Calculated properties

With r2SCANh, we obtain for Zn₂TaN₃ (space group Cmc2₁) a mean atomic volume of 13 Å³ per atom. With r2SCAN+U, we obtain for Co₈ScO₄(PO₄)₃F₄ (space group P1) a mean atomic volume of 11 Å³ per atom.